{"formula": "adsorbate-free W(110)", "case": "surface W atom (bonded to H and 10 W, and to C of the adsorbate; level with the adsorbate-free surface's top heavy atom; one of 4 alike) beside the adsorbed product of the step AlMe2* → AlMe* + Me* (earlier: AlMe3 monomer dissociates at its bond to Me), 0.88 nm⁻² coverage", "xc": "RPBE ΔSCF on r²SCAN+rVV10 geometries", "remark": "its lab check passed, but had no case like this; the product may have lower forms", "binding energy of the W 4f7/2 photoemission line (zero at the Fermi level, calibrated using one measured line) [eV]": 31.24, "W 4f7/2 binding energy shift relative to the substrate peak [eV]": -0.15}